1. AuAlTe2 [#122], element: Au: r2SCAN+rVV10, harmonic RMS displacement of Au along one axis at 298 K (r2SCAN) 0.207 Å
2. BaMn2O4 [P21/m]: r2SCAN+U computed minimum vertical gap between the valence and conduction bands 1.67 eV, computed band gap with SOC 1.66 eV
3. Pr2MnZrO6 [#14]: r2SCAN+U mean atomic volume 13.6 Å³/atom
4. TiGe2O6 [#15]: r2SCANh computed electronic band gap 4.83 eV
5. Ti4GeC3 MAX phase: r2SCAN mean atomic volume 11.7 Å³/atom
6. SrNi4Cu8 [#139]: isotropic Eliashberg theory in r2SCAN isotropic Migdal–Eliashberg critical temperature 0.0 K
7. ZnBeO2 [Pna21]: r2SCAN+rVV10 ΔHf -2.32 eV atom⁻¹
8. α-BaAlF5: r2SCAN ΔHf -4.07 eV atom⁻¹